Computed values

Crystal; Symmetry; Case; Method; Computed gap at face [eV]
(101̄3) In1 Se3 Si1 surface; P3̄1m; terminated by Se over Se, half a plane of Si, Se, In, Se and Se; r2SCAN+rVV10; 1.26
SrTe3O8; P42/m; (110) surface, ending in half a plane of Sr over O; r²SCAN; 2.71